{"formula": "CaIn3Bi2", "sg": "C2/c", "case": "(001) surface, 13.4 Å film", "xc": "DFT (PBEsol)", "WF [eV]": 4.03}
{"formula": "Fe₈Zn", "sg": "I4/mmm", "case": "(1 0 0)-oriented surface, 8.4 Å slab", "xc": "DFT (r2SCAN)", "density of states within about 0.2 eV of the Fermi energy [states/eV per atom]": 0.649, "spin polarization P close to the Fermi level [%]": -58.43, "largest atomic spin magnetic moment [μ_B]": 3.187}